Simulation summary

HISS run on diamond cubic Si [Fd3̄m], pair made of a substitutional Al atom and interstitial Ni (Al_Si–Niᵢ), net spin 1 μB at charge 0 and 0 μB at charge -1 (remark: such values missed their lab check) finished: vertical photoluminescence energy for electron capture at charge 0 = 0.30 eV, vertical optical ionization energy, electron to the conduction band, initial charge state -1 = 0.56 eV, vertical PL energy, valence band hole captured by the defect at q = -1 = 0.86 eV, vertical valence-band-to-defect transition energy, initial charge 0 = 1.13 eV
binary-encounter-Bethe (BEB) theory on Hartree-Fock orbitals with an ωB97M-V threshold run on gaseous SiH(OEt)3, name: triethoxysilane (remark: not checked against measurements) finished: total electron-impact ionization cross section at 12 eV = 0.152 Å², total electron-impact ionization cross section at 15 eV = 1.47 Å²
r2SCAN on r2SCAN+rVV10 geometries run on (2×2)-O/Ru(0001) (0.25 ML, hcp hollow), O atom (bonded to C, and to Ru of the surface; one of 3 alike) of intact adsorbed Co(CO)3(NO), coverage 0.99 per nm² finished: net Bader charge of the oxygen atom in the ground state = -1.09 e, O Bader charge (core-hole state, incl. hole charge) = -0.73 e, adsorbate's uptake of Bader electrons in response to core ionisation (overstates the charge transfer) = 0.86
RPBE run on orthorhombic IrSi [Pnma], MnP-type structure, axes b < a < c, in tension along [010], other stresses relaxed (remark: not checked against measurements; in r2SCAN an instability sets in before the peak) finished: nominal tensile strain at the stress maximum = 25.8 %
r2SCAN + one-dimensional multiphonon theory with HSE06 coupling run on wurtzite GaN [P63mc], Mn on Ga's site next to interstitial H, net spin 4 μB at charge +1 and 5 μB at charge 0 (remark: other routes probably dominate; such values missed their lab check badly, and real capture can be far faster) finished: direct multiphonon-emission cross section for conduction-band electron capture at 300 K, q = +1 = 1.4e-16 cm²
HSE06 run on β-Ga₂O₃, substitutional Sr impurity at the Ga site (Sr_Ga), on the Ga site with 6 O neighbours at a mean 2.00 Å, net spin 1 μB at charge 0 and 0 μB at charge -1 (remark: the same atoms are lower as another defect; the host also self-traps holes; such energies were too low in their lab check) finished: vertical valence-band-to-defect transition energy, initial charge 0 = 2.30 eV
PBEsol run on SiO₂(101) (α-cristobalite, 4.9 single silanols/nm²), band of the rock of CH3 bonded to C (mixed with the Hf-N stretch of N bonded to two C and Hf; symmetric N-C stretch of CH2 bonded to C and N; the 5th highest in wavenumber of 7 such; one mode per cell) at the reacting site after the step O-H* + Hf(NEt2)4 → O-Hf(NEt2)3* + HNEt2, 1.6 nm² cell (remark: not checked against measurements; the product may have lower forms) finished: infrared intensity per cell for polarization perpendicular to the surface = 5.9 km/mol
harmonic transition-state theory on rev-vdW-DF2 run on reaction (CH3)2NNH2* → N(CH3)2* + NH2* on Mo(110) precovered with 4.5 N(CH3)2 per nm², 1.12 nm² cell (remark: this method missed its lab check on clean surfaces' barriers; the layer rearranges into a higher form than its reference, and a lower one may exist; any barrier to entering the layer is left out; only an estimate, as no saddle converged; may be too fast, as any rise to the separated fragments isn't counted) finished: log10 of the reactive sticking coefficient at 300 °C, neglecting site blocking by the layer = -4.6
r2SCAN run on wurtzite AlN [P63mc], B on Al's site next to Ca on Al's site, charge 0, Cs symmetry, local vibrational mode: the highest of 2, mainly a stretch of N-B finished: harmonic vibrational frequency shift on substituting ¹⁰B for the defect's ¹¹B = 33.7 cm⁻¹, harmonic ¹⁴N → ¹⁵N isotope shift for an N atom 1.44 Å from the defect B atom = -13.7 cm⁻¹
rev-vdW-DF2 run on Ti on W's site in free-standing monolayer WSe2 (2H) under 2% biaxial tension (remark: such values missed their lab check) finished: charge-state transition level (-1/-2) referenced to the VBM = 1.47 eV, charge-state transition level (-1/-2) under the CBM = -0.10 eV, vacuum-aligned ε(-1/-2) = -3.94 eV
HSE06 run on 4H-SiC [P63mc], O on C's site next to Sc on Si's site, on the hexagonal site of C and the quasi-cubic site of Si, net spin 0 μB at charge +1 and 1 μB at charge 0 finished: mass-weighted atomic displacement between the relaxed +1 and 0 charge states = 2.73 amu^½ Å, maximum atomic displacement between charge states +1 and 0 = 0.50 angstrom
HSE06 on r2SCAN+rVV10 geometries run on tetragonal (P42/nmc) HfO₂ co-doped with Al on 3.12% and Y on 3.12% of the cation sites, with compensating vacancies on 1.56% of the O sites, stress-free, one quasi-random Hf30AlYO63 cell (remark: not checked against measurements; the tetragonal cell is distorted, and is tetragonal only on average) finished: ΔE_HOMO relative to the polar Pca2_1 phase, aligned at the anions = -0.06 eV, CBM relative to the polar Pca21 phase's CBM, anion-aligned = 0.64 eV